Calculated properties

Cu₂CdSiTe₄(103)/AgScO₂(0001) heterojunction by r²SCAN+rVV10 with HSE06 band edges => valence-band edge of Cu₂CdSiTe₄ above that of AgScO₂ 0.764 eV, conduction-band edge of Cu₂CdSiTe₄ above that of AgScO₂ -1.62 eV